Computed values

formula  system  theory  remark  bare-surface work function Φ_0 [eV]
adsorbate-free Al(111) surface  ordered monolayer of the alkyne C12H5F17 (R-C≡CH → RCC* + ½ H2, R = 1H,1H,2H,2H-perfluorodecyl), packing density 3.63 molecules/nm², 1 per supercell  optB88-vdW on rev-vdW-DF2 geometries  not checked against measurements; noisy by about 0.05 eV  4.23
adsorbate-free Ir(111) surface  ordered monolayer of the thiol C10H5F17S (R-SH → RS* + ½ H2, R = 1H,1H,2H,2H-perfluorodecyl), packing density 2.62 molecules/nm², 1 per supercell  BEEF-vdW on rev-vdW-DF2 geometries  not checked against measurements  5.72